DFT results

crystal  system  functional  remark  result
selenium–thallium neutral-atom pair in isolation  zero of energy at infinitely separated atoms, lowest electronic state obtained  scalar-relativistic Hartree-Fock  not checked against measurements  V(r = 0.35 Å) 9459.9 eV; V(r = 0.4 Å) 6535.8 eV; V(r = 0.45 Å) 4619.0 eV; V(r = 0.5 Å) 3289.6 eV; V(r = 0.6 Å) 1755.2 eV; V(r = 0.7 Å) 1016.7 eV
amorphous multicomponent oxide with In, Ga and Zn cations in a mole ratio of 1:1:4  Zn atom (bonded to 4 O; 3.36 Å from the defect) at an O vacancy (charge +2; the missing O was bonded to 4 Zn; nearest metals Zn at 2.0 Å, Zn at 2.1 Å, Zn at 2.2 Å, Zn at 2.8 Å and Zn at 3.3 Å)  r²SCAN  not checked against measurements; a learned potential made the glass; without the cell's charged background, about 0.2 eV higher per unit of positive charge; with the core hole its sign may differ  initial-state zinc 1s core-electron binding energy minus its mean value in the film without defects 0.27 eV; initial-state Zn 1s core-level binding energy shift relative to the same atom in the defect-free structure -0.13 eV